Computed values

compound & space group & case & method & remark & result \\
\hline
orthorhombic CuGeO3 & - & Pt_Ge, 1/8 substitution & r2SCAN+D3(BJ) & not the ground state; doubtful & net μ_spin per cell 8 μB \\
Zn5CdO6 & Pm, #6 & Mn_Zn (site 4 of 5), 1/10 substitution & LDA & - & net μ_spin per cell 4.906 μB; maximum local spin moment 4.503 μB \\
CdI2-type ZrTe2 & - & Re_Zr, 1/9 substitution & r2SCAN+SOC & doubtful & net μ_spin per cell 2.071 μB \\
SnHfS3Se & Imm2, #44 & P_S (site 1 of 3), 1/12 substitution & GGA-PBEsol & doubtful & net μ_spin per cell 0.102 μB; maximum local spin moment 0.043 μB \\
Mg2SiO4 & Cmc21, #36 & Co_Si, 1/10 substitution & r²SCAN & doubtful: the cell isn't fully relaxed & net μ_spin per cell 1 μB; maximum local spin moment 0.849 μB \\
cubic V2ZrO7 & Pa-3, #205 & As_O (next to 1 V), 1/28 substitution & r²SCAN & - & net μ_spin per cell 1 μB; maximum local spin moment 0.390 μB \\
thortveitite (Sc2Si2O7) & C2/m, #12 & Fe_Sc, 1/8 substitution & r²SCAN & - & net μ_spin per cell 5 μB; maximum local spin moment 4.117 μB \\
CuCsS & Cmcm, #63 & V_Cs (q = 0), 36-atom simulation cell & r2SCAN+D4 & - & net μ_spin per cell 1 μB; maximum local spin moment 0.078 μB \\
Be2MgN2 & P-3m1, #164 & V_N (q = 0), 45-atom simulation cell & GGA-PBEsol & - & net μ_spin per cell 1 μB; maximum local spin moment 0.063 μB \\
CuBC4N4 & P-43m, #215 & Sc_Cu, 1/4 substitution & r2SCAN+rVV10 & - & net μ_spin per cell 2 μB; maximum local spin moment 0.538 μB \\
Rb2Sb2SSe3 & P1 & Br substituting for Se (site 2 of 3), 1 in 12 & LDA & - & net μ_spin per cell 1 μB; maximum local spin moment 0.721 μB \\
AlInCd3O6 & R3m, #160 & V_Cd (q = 0) (site 3 of 3), 33-atom simulation cell & TASK & - & net μ_spin per cell 2 μB; maximum local spin moment 0.415 μB \\
MgV2O6 & C2/c & In substituting for Mg, 1 in 4 & GGA-PBEsol & - & net μ_spin per cell 1 μB; maximum local spin moment 0.144 μB \\
Fe2O3 & R-3c & F substituting for O, 4.17% F & GGA-PBEsol & doubtful: the cells may be in different spin or electronic states, so their differences needn't come from the stated change & net μ_spin per cell 15 μB \\
Ga2In5PSb6 & R3m, #160 & Sn_In (site 4 of 5), doped with 20% tin & LDA & doubtful & net μ_spin per cell 0.100 μB; maximum local spin moment 0.048 μB \\
Ni4CaO8 & R-3m, #166 & P_O (site 2 of 2), doped with 3.12% phosphorus & r²SCAN & - & net μ_spin per cell 6.934 μB; maximum local spin moment 1.681 μB \\
RhCo3Sb12 & R-3 & neutral Co-on-Sb antisite (next to 2 Co), 32-atom cell & GGA-PBEsol & - & net μ_spin per cell 2 μB; maximum local spin moment 1.653 μB \\
Hg3Cd3S5Te & P3m1, #156 & Al_Hg (site 3 of 3), 1/9 substitution & r2SCAN+D3(BJ)-ATM & doubtful & net μ_spin per cell 0.333 μB; maximum local spin moment 0.029 μB \\
AlYO3 & Pnma, #62 & Ca_Y, 1/8 substitution & r²SCAN & doubtful: the moment doesn't fit the electron count, so bands are partly filled on this k-mesh & net μ_spin per cell 0.862 μB; maximum local spin moment 0.085 μB \\
Cd2SnO4 & Pbam & Sc substituting for Sn, 1 in 4 & r2SCAN+D3(BJ) & - & net μ_spin per cell 1 μB; maximum local spin moment 0.138 μB \\
double perovskite TaAlSr2O6 & Fm-3m, #225 & Cd_Ta, 1/4 substitution & r2SCAN+D3(BJ) & - & net μ_spin per cell 3 μB; maximum local spin moment 0.297 μB \\
Al2Ga3CuO8 & Imm2, #44 & N_O (next to 2 Al and 2 Ga), 1/16 substitution & r2SCAN+rVV10 & - & net μ_spin per cell 1 μB; maximum local spin moment 0.405 μB \\
CaSrRb2As2 & P-4m2, #115 & V_Sr (q = 0), 24-atom simulation cell & r²SCAN & - & net μ_spin per cell 2 μB; maximum local spin moment 0.321 μB \\
Bi2S2Te & R3m, #160 & Ti_Bi (next to 3 S and 3 Te), 1/14 substitution & rev-vdW-DF2 & doubtful & net μ_spin per cell 0.499 μB; maximum local spin moment 0.416 μB \\